Computed values

W6Co6C (space group No. 227) was studied in r2SCAN (remark: the magnetic order is undecided), where its net magnetic moment μ equals 0.7 μB per atom.
Within r2SCAN, YCo2H4 (space group No. 88) is found to have a net magnetic moment μ of 0.2 μB per atom.
Within PBE, Fe2O2(CO3) (space group No. 44) is found to have a net magnetic moment μ of 0.0 μB per atom.
Within r²SCANh, chalcopyrite ZnSiN2 is found to have a net magnetic moment μ of 0.0 μB per atom.
Within r2SCAN, Ta2Ni3Ir2Pt (space group No. 6) is found to have a net magnetic moment μ of 0.0 μB per atom.
YbBrF (space group No. 129) was studied in r²SCAN+rVV10, where its net magnetic moment μ equals 0.0 μB per atom.
FeVF6 (space group R-3) was studied in r2SCAN, where its net magnetic moment μ equals 0.9 μB per atom.
ScIBr (space group No. 11) was studied in r²SCAN+rVV10, where its net magnetic moment μ equals 0.0 μB per atom.
AuAsO4 (space group No. 15) was studied in r2SCAN, where its net magnetic moment μ equals 0.0 μB per atom.
K2MnSe4 (space group No. 122) was studied in r2SCAN, where its net magnetic moment μ equals 0.0 μB per atom.
CrTi2MoO8 (space group No. 44) was studied in PBE, where its net magnetic moment μ equals 0.0 μB per atom.
Within r2SCAN, CuTeCl6 (space group C2) is found to have a net magnetic moment μ of 0.0 μB per atom.
Within r2SCAN, Eu2GeS4 (space group P21) is found to have a net magnetic moment μ of 2.0 μB per atom.
LiZn2InSe4 (space group No. 7) was studied in r2SCAN, where its net magnetic moment μ equals 0.0 μB per atom.
K2PtC2 (space group No. 164) was studied in r²SCAN+rVV10, where its net magnetic moment μ equals 0.0 μB per atom.
wurtzite AlSb was studied in PBE, where its net magnetic moment μ equals 0.0 μB per atom.
Within r2SCAN, Tl2O3 (space group No. 51) is found to have a net magnetic moment μ of 0.0 μB per atom.
Within r2SCAN, KCaCu2P2 (space group No. 194) is found to have a net magnetic moment μ of 0.0 μB per atom.
Sr2FeO3Cl (space group No. 129) was studied in r²SCAN+rVV10, where its net magnetic moment μ equals 0.0 μB per atom.
Within PBE, Ta2ReOs (space group No. 225) is found to have a net magnetic moment μ of 0.0 μB per atom.
LuBiO4 (space group No. 166) was studied in PBE, where its net magnetic moment μ equals 0.0 μB per atom.
Within r²SCAN+U, FeO(OH) (space group No. 157) is found to have a net magnetic moment μ of 0.4 μB per atom.
Ba2VMoO6 (space group No. 139) was studied in r²SCAN+U, where its net magnetic moment μ equals 0.0 μB per atom.
Within r2SCAN, ErCl3 (space group No. 63) (remark: 4f moments left out) is found to have a net magnetic moment μ of 0.0 μB per atom.
Within r2SCAN, TaW6Os2Ga (space group No. 160) is found to have a net magnetic moment μ of 0.0 μB per atom.
Within r2SCAN, Sc2Ti2CuP4 (space group P-6m2) is found to have a net magnetic moment μ of 0.0 μB per atom.
Within r2SCAN, kieserite (MgSO4·H2O) is found to have a net magnetic moment μ of 0.0 μB per atom.
Within r2SCAN, Sr4Cr2Ru2O11 (space group No. 107) is found to have a net magnetic moment μ of 0.0 μB per atom.
Within r2SCAN, Ag2YBiS4 (space group No. 166) is found to have a net magnetic moment μ of 0.0 μB per atom.
Ti2FeH2 (space group No. 139) was studied in PBE, where its net magnetic moment μ equals 0.0 μB per atom.
Within r2SCAN, Li6NiN3 (space group Cm) is found to have a net magnetic moment μ of 0.0 μB per atom.
Within r²SCAN+rVV10, NaEuPO4 (space group P3m1) (remark: the magnetic order is undecided) is found to have a net magnetic moment μ of 1.0 μB per atom.